DFT results

Formula & Space group & Case & Method & Remark & Result & experiment \\
\hline
BCl on the (111) surface of nickel & - & - & optB88-vdW//rev-vdW-DF2 & the same calculation in rev-vdW-DF2 missed its lab check & formation energy referenced to gas-phase BH3, HCl and H2 -2.38 eV & - \\
ZnO & - & - & DFT-r2SCAN & - & unit-cell edge length a 3.241 angstrom; lattice parameter c 5.220 angstrom & a = 3.249, c = 5.207 Å (wurtzite, 298 K, natural zincite) \\
reaction Al(CH3)2* + CuCl* → Al(CH3)2Cl* + Cu* on Cu(111) & - & - & rev-vdW-DF2 & this method puts whole depositions too far uphill & reaction energy with each species adsorbed separately -0.18 eV & - \\
two-atom system of uncharged B and As in free space & - & lowest-energy state found, separate α and β spatial orbitals & scalar-relativistic CCSD(T) & unlike r2SCAN's & number of excess majority-spin electrons at a distance of 1.6 Å 0.00 & - \\
ordered Mg0.5Zn0.5Ag & Fm-3m, no. 225 & r²SCAN geometry & r²SCAN + SOC & - & ballistic conductance per unit area across the (001) plane 0.846 ×10¹⁵ S/m²; ballistic conductance per unit area across the (110) plane 0.832 ×10¹⁵ S/m²; ballistic conductance per unit area across the (111) plane 0.870 ×10¹⁵ S/m² & - \\
a-SiO2 slab with 4.1 surface OH per nm² & - & diethylzinc adsorbed on a full inhibitor layer of (dimethylamino)trimethylsilane (bound by SiMe3(NMe2) + H* → SiC3H9* + C2H7N; 2.8 per nm²), 1.45 nm² slab cell, gas phase at 10 Pa & transition-state theory on ωB97M-V//r²SCAN+rVV10 & not checked against measurements; one patch of a glass that a learned potential made; the slab has a lower form; with estimated vibrations & log10 of the equilibrium fractional coverage by the intact molecule at 250 °C, ignoring reactions -7.7 & - \\
amorphous InGaZnO4 & - & O atom (neighbours Ga at 1.84 Å (which has 3 O), Ga at 1.86 Å (4 O), In at 2.18 Å (6 O); 2.9 Å from the defect) at an O vacancy (charge +1; the missing O was bonded to 1 In, 1 Ga and 2 Zn; nearest metals Ga at 1.9 Å, Zn at 2.3 Å, In at 2.4 Å, Zn at 2.4 Å and In at 3.6 Å) & HSE06 on r²SCAN geometries & not checked against measurements; a learned potential made the glass; it may ionize in a larger cell; this form is never the stable one in HSE06 & ¹⁷O isotropic hyperfine coupling constant -47.3 MHz; principal ¹⁷O hyperfine coupling constant of smallest magnitude -36.4 MHz; intermediate-magnitude principal value of the ¹⁷O hyperfine tensor -36.6 MHz; principal value of A(¹⁷O) with the largest magnitude -68.9 MHz & - \\
amorphous indium gallium zinc oxide with an atomic ratio of In:Ga:Zn = 2:1:2 & - & O vacancy (charge +1; the missing O was bonded to 1 In, 1 Ga and 1 Zn; nearest metals In at 2.1 Å, Zn at 2.2 Å, Ga at 2.5 Å, Zn at 3.4 Å and Zn at 3.5 Å) & DFT-HSE06 & not checked against measurements; a learned potential made the glass; it may ionize in a larger cell & relative energy E_rel (zero at the mean of the two neighboring charge states, positive for a never-stable form) 1.03 eV & - \\
gas-phase dissociative ionization e⁻ + Sb(iPr)Cl2 → SbCl2 + iPr⁺ + 2 e⁻ & - & - & r²SCAN-D4//ωB97X-D3(BJ) & not checked against measurements & 0 K thermochemical limit for the reaction 9.45 eV & - \\
gas-phase reaction Hf(NCO)(NMe2)3 → Hf(NMe2)3 + NCO & - & - & PBE0-D3(BJ) & not checked against measurements & bond dissociation enthalpy (BDE) at 298 K 540.7 kJ mol⁻¹; entropy change of the reaction at 298 K and 1 bar 168 J/(mol K) & - \\
the gas-phase dissociation SnH3(NiPr2) → SnH3 + NiPr2 & - & - & ωB97M-V//ωB97X-D3(BJ) & not checked against measurements & bond dissociation energy at 0 K 2.50 eV & - \\
Y,Nb-codoped polar orthorhombic ZrO2 (Pca2₁) with 3.12% Y and 3.12% Nb on the cation sites & - & zero stress, single Zr30YNbO64 SQS, homogeneous polarization switching via Pbcm, O ions crossing the cation planes & r²SCAN+rVV10 & - & volume per cation site (TS) 33.12 Å3; calculated bandgap (at the transition state) 3.76 eV & - \\
Si–O scission in SiO2 by F⁻(aq) with NH4⁺(aq) (cluster model: Si(OH)3-OSiH3) & - & extra explicit H2O: 3, etchant: 1 mol/L, preassociated, mechanism: associative & r²SCAN-D4/SMD//B3LYP-D4 & this method missed its lab check & Gibbs energy change ΔG for forming the prereaction complex from the separated reactants at 25 °C 1.1 kJ mol⁻¹; ΔG of TS1 for Si-F bond formation at 25 °C with respect to the separate reactants 34.5 kJ mol⁻¹; free energy of the adduct intermediate relative to the isolated reactants at 25 °C 16.9 kJ mol⁻¹; G_rel(TS2) at 25 °C (Si–O bond rupture, isolated reactants = 0) 53.0 kJ mol⁻¹; relative free energy of the product complex (PC) at 25 °C, with the sum of the isolated reactants set to zero 14.1 kJ mol⁻¹ & - \\
(110) surface of molybdenum carrying 0.9 Cl per nm² on the terrace & - & etch step *Mo + *Cl → MoCl(g) (the Mo is an adatom, and takes Cl from the terrace), cell area 1.12 nm² & r²SCAN+rVV10 & - & interatomic Mo-Cl distance in the activated complex (bond made by the reaction) 2.91 angstrom; Mo-Cl distance at the transition state, a bond that the reaction breaks, shorter of two 3.24 angstrom; Mo-Cl distance at the transition state, a bond that the reaction breaks, longer of two 4.48 angstrom; ν_imag of the transition state (lower bound) 76 cm⁻¹ & - \\
B3 AlP & - & point defect Be_Al & DFT-r2SCAN & - & Bader charge of the Be atom in charge state -1 1.61 e & - \\
Sc substituting for Al paired with O substituting for N at the 180° domain wall on (21-30) in wurtzite AlN & - & IDB* domain wall, kink-to-kink distance 2½ cells, step carried by the kinks already present, charge +1, two-site defect at (0.333, 0.667, 0) and (-0.333, 0.333, 0) of the nonpolar parent unit cell, planar defect density of 1 per 123 Å² of wall & r²SCAN+rVV10 & - & distance from O to its nearest bonded neighbour in the preferred domain 1.90 angstrom; q_Bader(O) in the preferred domain -1.72 e & - \\
Cl substituting for Ti at the (131) twin boundary in C54 TiSi2 & - & 2.74 solute atoms per nm², with a the shortest axis and c the longest & LAK + Landauer transport & the same calculation in r2SCAN missed its lab check on pure metals' clean boundaries; the solute changed the boundary's structure; may not be converged & RA_doped − RA_clean 0.25 fΩ m²; area-normalized resistance 2.16 fΩ m²; mean electron reflection probability 57.6 %; ballistic Landauer conductance per unit area 0.2663 ×10¹⁵ S/m² & - \\
bare silicon (001) surface with a 2×1 reconstruction & - & band of the wag of BH2 bonded to two Ge (one mode per cell) at the reacting site after the step BH3(g) → BH2* + H* (at the two atoms of one dimer (bare Ge and bare Ge)), simulation cell of 2.4 nm² & r²SCAN+rVV10 & the product may have lower forms & vibrational frequency in the harmonic approximation 760 cm⁻¹; harmonic freq. (deuterated, H → D) 608 cm⁻¹ & - \\
gaseous Be(OH) & - & name: hydroxoberyllium & B2GP-PLYP-D3(BJ)//ωB97X-D3(BJ) & not checked against measurements & vertical ionization energy 8.41 eV; adiabatic ionization energy 8.24 eV; vertical EA 0.61 eV; electron affinity (adiabatic) 0.68 eV; vertical detachment energy of the anion 0.77 eV & - \\
w-Al0.75Sc0.25N with 12.5% Si and 4.17% compensating vacancies on the cation sublattice & - & stress-free, single Al28Sc12Si6N48 special quasirandom structure, collective polarization reversal through the hexagonal-BN-like intermediate & r²SCAN+rVV10 & - & volume per cation site (TS) 21.11 Å3; c/a at the transition state 1.276; calculated bandgap (at the transition state) 2.44 eV & - \\
amorphous In-Zn oxide (In:Zn = 5:1) & - & Zn atom (bonded to 5 O; 3.68 Å from the defect) at an O vacancy (charge 0; the missing O was bonded to 4 In; nearest metals In at 1.8 Å, In at 2.0 Å, In at 2.8 Å, In at 2.8 Å and In at 3.7 Å) & DFT-r2SCAN & not checked against measurements; a learned potential made the glass; the structure isn't a minimum in HSE06; it may ionize in a larger cell; includes a lasting rearrangement of the glass; with the core hole its sign may differ & initial-state Zn 1s binding energy relative to the average for zinc in the defect-free film 0.32 eV; ΔE_B(Zn 1s, initial state) with respect to the same site in the defect-free cell 0.17 eV & - \\
the reaction SiCl2* → SiCl* + Cl* on Si-terminated ZrSi2(021) (axes c < a < b) & - & - & optB88-vdW//rev-vdW-DF2 & the same calculation in rev-vdW-DF2 missed its lab check; the saddle is mainly another motion than the bond's breaking & E_a from the adsorbed reactant 0.26 eV; TS energy vs. gas-phase reactant -2.01 eV & - \\
W & Im-3m, no. 229 & isolated 0.63 nm thick (100) slab, d = 4 ML, current parallel to [011], T = 300 K & PBEsol on rescaled r²SCAN geometries & not checked against measurements; functionals differ widely on its moments & Sharvin conductance per unit width 8.46 G₀/nm; specific ballistic conductance G_b/A 1.04 ×10¹⁵ S/m²; (G_bal/A)/(G_bal/A)_bulk 1.15; conductivity ratio σ/σ_bulk assuming equal, constant relaxation times 0.519 & - \\
Pca2_1 HfO2:Y with 6.25% Y on the cation sublattice and 1.56% compensating plus 1.56% uncompensated V_O on the O sublattice & - & unstressed, one Hf30Y2O62 SQS, +P to −P along the lowest unconstrained path located, 32 f.u. switched & DFT-r2SCAN & not checked against measurements; a path that begins at a vacancy wasn't tried & ferroelectric switching energy barrier 54.6 meV per formula unit & - \\